First-principles data

Within ωB97X-D3(BJ), gaseous FeF3⁺ (quintet, cation of: iron trifluoride) is found to have a minimum center–ligand bond length r(Fe–F) of 1.640 Å, a longest Fe(center)–F(ligand) distance of 1.656 Å, a smallest F–Fe–F bond angle of 106 degrees and a θ_max(F–Fe–F) of 148 degrees.